Within HSE06 ΔSCF on r2SCAN+rVV10 geometries, an N atom (in C6H18N3Ti; bonded to 2 C and Ti, and to Y of the surface; one of 2 alike) of the adsorbed product of the step O-H* + Ti(NMe2)4 → O-Ti(NMe2)3* + HNMe2 on bixbyite-phase Y2O3(111) after hydroxylation, with 3.1 OH/nm² in bridging positions (adsorbed at a surface density of 0.52 × 10¹⁴ per cm²) (remark: its lab check passed, but had no case like this; the product may have lower forms) is found to have a core-level N 1s binding energy (from the vacuum level of the adsorbate-free surface, calibrated to one measured line) of 402.31 eV.
Within RPBE ΔSCF on r2SCAN+rVV10 geometries, a surface N atom (bonded to 4 Ta, and to C of the adsorbate; 0.3 Å above the adsorbate-free surface's top heavy atom) beside intact adsorbed EtCOOH on clean cubic TaN(100) in a distorted geometry (adsorbed at a surface density of 0.65 × 10¹⁴ per cm²) (remark: its lab check passed, but had no case like this; the thin slab distorts; the surface is metastable, as it has a lower form; the slab is probably too thin, so it may be 0.4 eV off; at best metastable, as a reacted form is lower) is found to have a core-level N 1s binding energy (from the Fermi level, calibrated to one measured line) of 398.56 eV and a core-level N 1s binding-energy shift (relative to the substrate's own line) of 0.11 eV.
An N atom (bonded to H, and to O and 2 Hf of the surface) of intact adsorbed NH on amorphous HfO2 with 6.7 OH per nm² (coverage 0.84 per nm²) was studied in r2SCAN ΔSCF on r2SCAN+rVV10 geometries (remark: its lab check passed, but had no case like this; one small patch, and a learned potential made the glass; a bond of the surface opens), where its core-level N 1s binding energy (from the vacuum level of the adsorbate-free surface, calibrated to one measured line) equals 403.38 eV.
An N atom (in C4H13N2Si; bonded to 2 C and Si) of the adsorbed product of the step O-H* + SiH(NMe2)3 → O-SiH(NMe2)2* + HNMe2 on hydroxylated α-Al2O3(0001) surface with 5.1 terminal and 5.1 bridging OH groups per nm² (adsorbed at a surface density of 0.73 × 10¹⁴ per cm²) was studied in r2SCAN ΔSCF on r2SCAN+rVV10 geometries (remark: its lab check passed, but had no case like this; the product may have lower forms), where its core-level N 1s binding energy (from the vacuum level of the adsorbate-free surface, calibrated to one measured line) equals 403.89 eV.
Within HSE06 ΔSCF on r2SCAN+rVV10 geometries, an N atom (bonded to 2 C and Si, and to Si of the surface) of intact adsorbed SiMe2(NMe2)2 on (101)-oriented α-cristobalite SiO2 with 4.9 × 10¹⁴ surface F atoms/cm² (adsorbed at a surface density of 0.61 × 10¹⁴ per cm²) (remark: its lab check passed, but had no case like this) is found to have a core-level N 1s binding energy (from the vacuum level of the adsorbate-free surface, calibrated to one measured line) of 405.76 eV.
Within PBEsol ΔSCF on r2SCAN+rVV10 geometries, a surface N atom (bonded to 3 Si; 2.1 Å below the adsorbate-free surface's top heavy atom) beside reacted AlMe3 (split into CH3Al (on N) and 2 × CH3 (on Si)) on bare (10-10) face of beta-Si3N4 (adsorbed at a surface density of 0.76 × 10¹⁴ per cm²) (remark: its lab check passed, but had no case like this; other products may be lower) is found to have a core-level N 1s binding energy (from the vacuum level of the adsorbate-free surface, calibrated to one measured line) of 402.91 eV and a core-level N 1s binding-energy shift (relative to the substrate's own line) of -0.75 eV.
An N atom (bonded to 2 C and Si) of intact adsorbed SiH3(NiPr2) on bare (001) surface of C54-TiSi2 (adsorbed at a surface density of 0.64 × 10¹⁴ per cm²) was studied in PBEsol ΔSCF on r2SCAN+rVV10 geometries (remark: its lab check passed, but had no case like this; the thin slab distorts; the surface is metastable, as it has a lower form; a bond of the surface opens), where its core-level N 1s binding energy (from the Fermi level, calibrated to one measured line) equals 398.15 eV.
An added N atom (bonded to 1 O at 1.49 Å, 1 Zr at 2.02 Å and 1 Hf at 2.14 Å; 0.6 Å into the orthorhombic Hf0.5Zr0.5O2 from the interface) at an O vacancy with added N (charge +1; 0.6 Å into the orthorhombic Hf0.5Zr0.5O2 from the interface) in a stack of interface model of orthorhombic Hf0.5Zr0.5O2(100) on a-SiO2 was studied in HSE06 ΔSCF (remark: atoms' shifts narrowly missed their lab check; one small model of the interface; the alloy is an ordered stand-in; includes a wider rearrangement of the stack), where its core-level N 1s binding energy (from the valence band maximum of orthorhombic Hf0.5Zr0.5O2, calibrated to one measured line) equals 394.87 eV.
An N atom (bonded to 2 C and Al, and to Ir of the surface; one of 2 alike) of intact adsorbed Al(NMe2)3 on pristine iridium (111) substrate (adsorbed at a surface density of 0.98 × 10¹⁴ per cm²) was studied in PBEsol ΔSCF on r2SCAN+rVV10 geometries (remark: its lab check passed, but had no case like this), where its core-level N 1s binding energy (from the Fermi level, calibrated to one measured line) equals 398.49 eV.
Within PBEsol ΔSCF on r2SCAN+rVV10 geometries, an N atom (in C10H24N3W; bonded to C and W) of the adsorbed product of the step W(NtBu)2(NMe2)2 → W(NtBu)2(NMe2)* + NMe2* on bare TiN (100) substrate (adsorbed at a surface density of 0.86 × 10¹⁴ per cm²) (remark: its lab check passed, but had no case like this; the product may have lower forms) is found to have a core-level N 1s binding energy (from the Fermi level, calibrated to one measured line) of 397.60 eV and a core-level N 1s binding-energy shift (relative to the substrate's own line) of 0.17 eV.
An N atom (in C12H33HfN4; bonded to 2 C and Hf, and to Ga of the surface) of reacted Hf(NEtMe)4 (turned into C12H33HfN4 (with H from the slab, on Ga and O)) on amorphous InGaZnO4 surface at a coverage of 6.9 OH per nm² (adsorbed at a surface density of 0.43 × 10¹⁴ per cm²) was studied in r2SCAN ΔSCF on r2SCAN+rVV10 geometries (remark: its lab check passed, but had no case like this; one small patch, and a learned potential made the glass; the surface is metastable, as it has a lower form; other products may be lower), where its core-level N 1s binding energy (from the vacuum level of the adsorbate-free surface, calibrated to one measured line) equals 403.17 eV.
Within HSE06 ΔSCF, an added N atom (bonded to 3 Si at 1.81 to 1.82 Å; 1.2 Å into the Si0.75Ge0.25 from the interface) at a Si dangling bond (backed by three Si, a centre of the Pb family) with N in place of the Si (charge 0; 1.2 Å into the Si0.75Ge0.25 from the interface) in a stack of SiO2 on Si0.75Ge0.25(110) pseudomorphic to Si (remark: atoms' shifts narrowly missed their lab check; one small model of the interface) is found to have a core-level N 1s binding energy (from the valence band maximum of Si0.75Ge0.25, calibrated to one measured line) of 397.43 eV.
Within r2SCAN ΔSCF on r2SCAN+rVV10 geometries, an N atom (bonded to 2 N, and to Ti of the surface) of intact adsorbed benzotriazole on hydroxyl-covered anatase TiO2(001) with a terminal OH density of 4.7 × 10¹⁴ cm⁻² (adsorbed at a surface density of 0.78 × 10¹⁴ per cm²) (remark: its lab check passed, but had no case like this; the real surface's full reconstruction is left out) is found to have a core-level N 1s binding energy (from the vacuum level of the adsorbate-free surface, calibrated to one measured line) of 406.41 eV.
An N atom (bonded to 2 C and Hf; one of 2 alike) of intact adsorbed Hf(NEtMe)4 on hydroxylated monoclinic ZrO2(-111), with 4.5 bridging OH per nm² (coverage 0.75 per nm²) was studied in HSE06 ΔSCF on r2SCAN+rVV10 geometries (remark: its lab check passed, but had no case like this; at best metastable, as a reacted form is lower; a bond of the surface opens), where its core-level N 1s binding energy (from the vacuum level of the adsorbate-free surface, calibrated to one measured line) equals 401.81 eV.
Within r2SCAN ΔSCF on r2SCAN+rVV10 geometries, an N atom (in N2, which has no bond to the surface; bonded to N; one of 2 alike) of reacted N2O (split into N2 (with no bond to the surface) and O (on Si)) on Si(100)-(2×1) with one NH2 and one H coadsorbed on each dimer in a non-alternating arrangement along the row (adsorbed at a surface density of 0.85 × 10¹⁴ per cm²) (remark: other products may be lower; less sure, as electrons probably drifted into a level that the hole pulls down; a charge-transfer final state, so the main line may lie higher) is found to have a core-level N 1s binding energy (from the vacuum level of the adsorbate-free surface, calibrated to one measured line) of 405.49 eV.
An N atom (in C9H17N2Zr; bonded to 2 C and Zr, and to Zn of the surface; one of 2 alike) of the adsorbed product of the step ZrCp(NMe2)3 → Zr(C5H5)(NMe2)2* + NMe2* on pristine (10-10)-oriented slab of wurtzite-phase ZnO (adsorbed at a surface density of 0.75 × 10¹⁴ per cm²) was studied in r2SCAN ΔSCF on r2SCAN+rVV10 geometries (remark: its lab check passed, but had no case like this; the product may have lower forms), where its core-level N 1s binding energy (from the vacuum level of the adsorbate-free surface, calibrated to one measured line) equals 403.63 eV.
Within PBEsol ΔSCF on r2SCAN+rVV10 geometries, an N atom (bonded to 2 H and N, and to Al of the surface; donating an H bond to N; one of 2 alike) of intact adsorbed N2H4 on bare AlN(10-10) (coverage 1.08 per nm²) (remark: its lab check passed, but had no case like this) is found to have a core-level N 1s binding energy (from the vacuum level of the adsorbate-free surface, calibrated to one measured line) of 406.52 eV and a core-level N 1s binding-energy shift (relative to the substrate's own line) of 5.16 eV.
An N atom (in H3N2; bonded to 2 H and N, and to Pt of the surface) of the adsorbed product of the step N2H4 → NHNH2* + H* (N2H4 dissociates at a bond to H) on pristine platinum (111) substrate (adsorbed at a surface density of 0.94 × 10¹⁴ per cm²) was studied in RPBE ΔSCF on r2SCAN+rVV10 geometries (remark: the program warned about the relaxation's electronic state; the product may have lower forms), where its core-level N 1s binding energy (from the Fermi level, calibrated to one measured line) equals 400.67 eV.
An N atom (in C4H10N; bonded to 2 C, and to Ge of the surface) of the adsorbed product of the step SiH2(NEt2)2 → SiH2(NEt2)* + NEt2* on bare (100)-oriented germanium surface with asymmetric dimers in a primitive (2×2) pattern (adsorbed at a surface density of 0.78 × 10¹⁴ per cm²) was studied in PBEsol ΔSCF on r2SCAN+rVV10 geometries (remark: its lab check passed, but had no case like this; the product may have lower forms), where its core-level N 1s binding energy (from the vacuum level of the adsorbate-free surface, calibrated to one measured line) equals 402.58 eV.
An added N atom (bonded to 3 W at 2.10 to 2.19 Å and 2 Hf at 2.13 to 2.39 Å; 1.5 Å outside the electrode's outer plane) at N on O's site (1.5 Å outside the electrode's outer plane) in a stack of W(110)-electrode/monoclinic HfO2(010)/W(110)-electrode structure was studied in r2SCAN ΔSCF (remark: atoms' shifts narrowly missed their lab check; one small model of the interface; atoms move off their sites; the oxide's binding energies are probably too high), where its core-level N 1s binding energy (from the Fermi level, calibrated to one measured line) equals 397.16 eV.
Within HSE06 ΔSCF on r2SCAN+rVV10 geometries, an N atom (in C4H13N2OZr; bonded to 2 C and Zr; accepting an H bond from O; one of 2 alike) of the adsorbed product of the step O-Zr(NMe2)3* + H2O → O-Zr(NMe2)2(OH)* + HNMe2 (earlier: Zr(NMe2)4 binds at O-H and loses NMe2 as HNMe2) on (0001) face of hexagonal-phase La2O3 after hydroxylation, with OH at an areal density of 10.0 nm⁻² (adsorbed at a surface density of 0.83 × 10¹⁴ per cm²) (remark: its lab check passed, but had no case like this; one of several forms of this termination; the surface is metastable, as it has a lower form; the product may have lower forms; a little less sure, as it converged slowly) is found to have a core-level N 1s binding energy (from the vacuum level of the adsorbate-free surface, calibrated to one measured line) of 400.92 eV.
Within HSE06 ΔSCF, an added N atom (bonded to 3 Hf at 2.12 to 2.24 Å and 1 In at 2.20 Å; at the interface) at an O vacancy with added N (charge -1; at the interface) in a stack of a-HfO2/a-In2O3 stack (remark: atoms' shifts narrowly missed their lab check; one small model of the interface) is found to have a core-level N 1s binding energy (from the valence band maximum of amorphous In2O3, calibrated to one measured line) of 392.64 eV.
An N atom (bonded to 2 C and Hf, and to Si of the surface; one of 2 alike) of intact adsorbed Hf(NMe2)4 on buckled-dimer Si0.5Ge0.5(100)p(2×2) surface without adsorbates (adsorbed at a surface density of 0.82 × 10¹⁴ per cm²) was studied in HSE06 ΔSCF on r2SCAN+rVV10 geometries (remark: its lab check passed, but had no case like this; one random arrangement of the alloy; a bond of the surface opens), where its core-level N 1s binding energy (from the vacuum level of the adsorbate-free surface, calibrated to one measured line) equals 404.29 eV.
An N atom (in NH2; bonded to 2 H, and to 2 W of the surface) of the adsorbed product of the step NH3 → NH2* + H* (NH3 dissociates at a bond to H) on O(2×1)/W(110) with threefold-hollow adsorption at θ_O = 0.5 (adsorbed at a surface density of 0.88 × 10¹⁴ per cm²) was studied in PBEsol ΔSCF on r2SCAN+rVV10 geometries (remark: its lab check passed, but had no case like this; the product may have lower forms), where its core-level N 1s binding energy (from the Fermi level, calibrated to one measured line) equals 398.30 eV.
Within RPBE ΔSCF on r2SCAN+rVV10 geometries, an N atom (in H3NSi3; bonded to 3 Si, and to 2 Ta of the surface) of reacted trisilylamine (split into H3NSi3 (on Ta) and 6 × H (on Ta)) on pristine tantalum (110) substrate (adsorbed at a surface density of 0.81 × 10¹⁴ per cm²) (remark: its lab check passed, but had no case like this; other products may be lower) is found to have a core-level N 1s binding energy (from the Fermi level, calibrated to one measured line) of 397.87 eV.
Within r2SCAN ΔSCF on HSE06 geometries, an N atom (bonded to 3 Si at 1.73 to 1.75 Å; 4.4 Å from the defect's centre; 1.0 Å into the 4H-SiC from the interface) at interstitial H (charge -1; 2.4 Å into the amorphous SiO2 from the interface) in a stack of 4H-SiC(11-20) surface covered with nitrided SiO2 (remark: atoms' shifts narrowly missed their lab check; one small model of the interface) is found to have a core-level N 1s binding energy (from the valence band maximum of 4H-SiC, calibrated to one measured line) of 395.91 eV.
An N atom (bonded to 5 Ta at 2.06 to 2.21 Å; 2.4 Å from the defect's centre; 2.1 Å into the electrode from the electrode's outer plane) at interstitial O (3.4 Å into the electrode from the electrode's outer plane) in a stack of monoclinic HfO2(001) film with TaN(001) top and bottom electrodes was studied in LAK ΔSCF on r2SCAN geometries (remark: atoms' shifts narrowly missed their lab check; one small model of the interface; the stack has a lower, rebuilt form; includes a wider rearrangement of the stack), where its core-level N 1s binding energy (from the Fermi level, calibrated to one measured line) equals 397.46 eV and its core-level N 1s binding-energy shift (relative to the mean line inside the electrode without the defect) equals -0.18 eV.
An N atom (bonded to 2 C and Si; N-C 1.48 Å, N-Si 1.77 Å) of intact adsorbed SiH2(NEt2)2 on Ru(0001), with a full layer of H in fcc hollows (coverage 0.63 per nm²) was studied in RPBE ΔSCF on r2SCAN+rVV10 geometries (remark: its lab check passed, but had no case like this; at best metastable, as a reacted form is lower), where its core-level N 1s binding energy (from the Fermi level, calibrated to one measured line) equals 398.14 eV.
Within LAK ΔSCF on r2SCAN geometries, an added N atom (bonded to 1 Al at 1.84 Å, 2 Hf at 2.04 to 2.10 Å and 1 Ti at 2.44 Å; 1.6 Å into the amorphous HfO2 from the electrode's outer plane) at N on O's site (1.6 Å into the amorphous HfO2 from the electrode's outer plane) in a stack of amorphous HfO2 between Ti3AlC(001) electrodes (remark: atoms' shifts narrowly missed their lab check; one small model of the interface; the stack's own moments are left out; the oxide's binding energies are probably too high) is found to have a core-level N 1s binding energy (from the Fermi level, calibrated to one measured line) of 396.03 eV.
Within r2SCAN ΔSCF on r2SCAN+rVV10 geometries, an N atom (in C2H6N; bonded to 2 C, and to Al of the surface) of reacted Sn(NMe2)4 (split into C6H18N3Sn (on Al) and C2H6N (on Al)) on pristine aluminum (111) substrate (adsorbed at a surface density of 0.91 × 10¹⁴ per cm²) (remark: its lab check passed, but had no case like this; other products may be lower) is found to have a core-level N 1s binding energy (from the Fermi level, calibrated to one measured line) of 397.52 eV.
Within r2SCAN ΔSCF on r2SCAN+rVV10 geometries, an N atom (in C2H5N; bonded to 2 C, and to 2 Co of the surface) of the adsorbed product of the step NMe2* → MeN=CH2* + H* (earlier: NMe2 is adsorbed alone) on pristine cobalt (0001) substrate (adsorbed at a surface density of 1.19 × 10¹⁴ per cm²) (remark: its lab check passed, but had no case like this; the product may have lower forms) is found to have a core-level N 1s binding energy (from the Fermi level, calibrated to one measured line) of 398.21 eV.